First-principles data

ordered Sn₀.₂₅Ge₀.₇₅C₂ [#156] was studied in HSE06, where its theoretical band gap equals 0.00 eV.
PtSnMo₆ [#200] was studied in optB88-vdW, where its elastic Debye temperature equals 363.5 K.
PbO [#44] (+1.6% biaxial strain in the (001) plane) was studied in MACE-MPA-0 (machine-learned potential), where its energy relative to the unstrained cell equals 2.007 meV/atom and its mean in-plane stress, positive in tension equals 0.857 GPa.
PdZn [P213] was studied in PBEsol, where its resistivity at 300 K equals 15.7 μΩ cm.
TiZr₂MoN₄ [#25] was studied in PBEsol (remark: without LO-TO splitting), where its highest zone-center phonon equals 580 cm-1.
ordered Mg₀.₅Zn₀.₅O [#160] (-1% biaxial strain in the (0001) plane) was studied in LDA (remark: doubtful), where its hole mass (harmonic mean over directions) equals 0.754 m_e.
Ti₂AuAs₃ [#115] was studied in rSCAN, where its volume equals 17.3 Å³/atom.
Hf5Zn [P4/mmm] was studied in vdW-DF3-opt1, where its volume equals 20.2 Å³/atom.
Within v2-sregTM, AuK₂Cs₃Sb₂ [#166] is found to have a hole mass (harmonic mean over directions) of 0.983 m_e.
P₂Te₂O₇ [#12] was studied in r2SCAN (remark: doubtful), where its electron effective mass equals 0.68 m_e.
Within LDA, LuWF6 [Fm-3m] is found to have a volume of 17.5 Å³/atom.
Zn₃La₃Si₂Ge [#155] was studied in r²SCAN+SOC, where its volume equals 22.8 Å³/atom.
Within r2SCAN, Sn₄Cu₂In [#166] is found to have a density of states within about 0.2 eV of the Fermi level of 0.364 states/eV per atom.
Within PBEsol, MnO₂ [#58] (at 4.5 GPa) is found to have a lowest optical phonon at the zone centre (negative if imaginary) of 188.8 cm⁻¹.
CdGaInO₄ [#160] (on the lattice of InGaZnO4) was studied in PET-MAD-S 1.6 (machine-learned potential), where its lowest optical phonon at the zone centre (negative if imaginary) equals 54.87 cm⁻¹.
Within PBEsol, BiSb₃Si₂O₁₀ [#1] is found to have a bulk modulus of 73 GPa.